Task: estimate the PBEsol result for Wᵢ in wurtzite AlN (electrically neutral) (remark: from a small supercell, whose images affect the defect strongly).
Answer: on-site IFC of W (softest axis) 30.3 eV/Å², on-site IFC of W (intermediate axis) 52.1 eV/Å² and on-site force constant of W along the stiffest direction 52.1 eV/Å²

Task: estimate the HSE06 result for W on Ga's site in zinc-blende GaP (F-43m) (charge -1) (remark: from a small supercell, whose images affect the defect strongly).
Answer: direction-independent on-site spring constant k of tungsten 23.2 eV/Å²

Task: estimate the r2SCAN result for W on Si's site in zinc-blende GeSi (F-43m) (ordered model, neutral, 2 unpaired electrons).
Answer: direction-independent on-site spring constant k of tungsten 16.2 eV/Å²

Task: estimate the r2SCAN result for W_Si in 4H-SiC (4H, Si(k) site, neutral charge state, 2 unpaired electrons).
Answer: on-site IFC of W (softest axis) 19.4 eV/Å², on-site IFC of W (intermediate axis) 28.3 eV/Å² and on-site force constant of W along the stiffest direction 28.3 eV/Å²

Task: estimate the r2SCAN result for W_In in zinc-blende InP (net charge: +1, number of unpaired electrons: 2).
Answer: direction-independent on-site spring constant k of tungsten 18.0 eV/Å²

Task: estimate the HSE06 result for W_B in cubic BAs (F4̄3m, #216) (net charge -1, off-centre W in the optimised geometry, akin to an interstitial with an adjacent vacancy) (remark: rough, as its electronic state depends on the k-points; rough, as it relaxed to another structure than r2SCAN's; that move may be an artifact of one k-point).
Answer: on-site IFC of W (softest axis) 26.5 eV/Å², on-site IFC of W (intermediate axis) 28.5 eV/Å² and on-site force constant of W along the stiffest direction 43.0 eV/Å²

Task: estimate the HSE06 result for W_B in BN (F4̄3m, #216) (net charge: +1, number of unpaired electrons: 2) (remark: from a small supercell, whose images affect the defect strongly).
Answer: direction-independent on-site spring constant k of tungsten 43.9 eV/Å²